First-principles data

We ran r2SCAN+SOC on Pt<sub>2</sub>Ag<sub>3</sub> (#84) (remark: doubtful: it includes the strain energy of another functional's geometry) and found that its formation enthalpy is 0.01 eV/atom.
We ran rVV10 on a neutral Se-on-Te antisite (site 3 of 3) in Hf2TaSe3Te3 (P3m1) (36-atom cell, from the pure elements) and found that its E<sub>form</sub> is -0.84 eV.